Simulation summary

Crystal	Symmetry	Case	Method	Remark	Result
Zr4CAs4	I4/mmm, #139	(100) surface plane, 4.6 Å thick layer	DFT-PBEsol	-	surface formation energy 0.68 J/m2
WC-type MoN	-	(11-20) surface plane, 5.7 Å thick layer	DFT (LDA)	doubtful: it includes the strain energy of another functional's geometry	surface formation energy 2.55 J/m2
InAl2Sb3	P3m1, #156	(11-20) surface plane, 4.4 Å thick layer	PW91	-	electron affinity 3.49 eV
MnMoO4	P2/c	(001) surface, 7.1 Å film	DFT-r2SCAN	not the ground state	work function φ 4.82 eV